Calculated properties

At the r²SCAN level, an O atom (bonded to 1 In and 2 Ga; 3.09 Å from the defect) at an O vacancy holding one H (charge -1; as H on metal; the missing O was bonded to 1 Ga and 3 Zn; nearest metals Ga at 1.7 Å, Zn at 1.8 Å, Zn at 2.1 Å, Ga at 3.7 Å and In at 3.7 Å) in low-density non-crystalline InGaZnO₄ (mass density 4.75 g/cm³) (remark: not checked against measurements; a learned potential made the glass; it may ionize in a larger cell; metals trap two of the electrons, and in HSE06 such forms are almost never as stable as charge +1; without the cell's charged background, about 0.2 eV higher per unit of positive charge; with the core hole its sign may differ) shows an initial-state O 1s binding-energy shift (relative to its element's mean in the defect-free film) of -0.13 eV and an initial-state O 1s binding-energy shift (relative to the same atom without the defect) of 0.17 eV.